DFT results

β-H3RbSi | N12 | electron band mass 0.70 m₀
Bi2LuO4F [C2/m] | r2SCAN | electron band mass 0.42 m₀
AgI4Li2Na [I-42m] | r2SCAN+D4 | electron band mass 0.33 m₀
TlMgYCl6 [P312] | HSE06 | electron band mass 1.02 m₀
HfLi2Na2Te4 [C222] | HISS (remark: doubtful) | electron band mass 1.15 m₀
Ba3O9Sn2Ti [P-3m1] | r2SCAN+D3(BJ)-ATM | electron band mass 0.55 m₀
Cs2KSc3Te6 [C2/m] | PBEsol (remark: doubtful) | electron band mass 0.55 m₀
MgCdZn2Te2Se2 [C2] | r2SCAN+D3(BJ) | electron band mass 0.14 m₀